At the r²SCAN+rVV10 level, Be2InF7 (space group P21) shows an electron band mass of 0.80 m₀. At the DFT (r2SCAN) level, AuBe71 (space group P-62m) shows a crystallographic density Dx of 2.38 g/cm³, a signed distance to the hull of all other phases (positive above) of 11 meV/atom, a cohesive energy of the solid of 3.79 eV per atom and a DOS(EF) of 0.07 per eV per atom.